| Formula | Space group | Method | Result |
|---|---|---|---|
| F<sub>8</sub>MoRbSn<sub>2</sub> | P-1, #2 | HSE06 | largest unsigned sphere-projected magnetic moment among molybdenum sites 1.72 Bohr magnetons |
| MoO2(HPO4)·H2O | P21/m | r2SCAN+SOC | VB spin splitting 0.00 meV; spin-splitting parameter α of the valence band 0.00 eV Å; conduction-band spin splitting 0.00 meV; spin-splitting coefficient α for conduction electrons 0.00 eV Å |